| Formula | Space group | Method | Result |
|---|---|---|---|
| YMgCu | #12 | DFT-r2SCAN | average partial charge on magnesium by Bader partitioning 0.83 e |
| Na2UPuTe4 | #10 | r²SCAN+rVV10 | average partial charge on sodium by Bader partitioning 0.85 e; average partial charge on uranium by Bader partitioning 1.73 e; average partial charge on plutonium by Bader partitioning 1.57 e; average partial charge on tellurium by Bader partitioning -1.25 e |
| Rb3EuV2O8 | #164 | DFT-r2SCAN | average partial charge on rubidium by Bader partitioning 0.87 e; average partial charge on europium by Bader partitioning 2.15 e; average partial charge on vanadium by Bader partitioning 2.23 e; average partial charge on oxygen by Bader partitioning -1.15 e |
| Na3Bi3PaTe8 | #166 | r²SCAN+rVV10 | average partial charge on sodium by Bader partitioning 0.85 e; average partial charge on bismuth by Bader partitioning 0.90 e; average partial charge on protactinium by Bader partitioning 1.92 e; average partial charge on tellurium by Bader partitioning -0.89 e |
| FrCuMnF6 | #2 | r²SCAN+U | average partial charge on francium by Bader partitioning 0.96 e; average partial charge on copper by Bader partitioning 1.44 e; average partial charge on manganese by Bader partitioning 2.04 e; average partial charge on fluorine by Bader partitioning -0.74 e |
| HfTi5 | #189 | DFT-r2SCAN | average partial charge on titanium by Bader partitioning 0.26 e |
| Sc7Hf2 | #162 | DFT-r2SCAN | average partial charge on scandium by Bader partitioning 0.61 e; average partial charge on hafnium by Bader partitioning -1.83 e |
| Cs2OsI2Cl4 | #139 | r²SCAN+rVV10 | average partial charge on cesium by Bader partitioning 0.86 e; average partial charge on osmium by Bader partitioning 1.23 e; average partial charge on iodine by Bader partitioning -0.34 e; average partial charge on chlorine by Bader partitioning -0.57 e |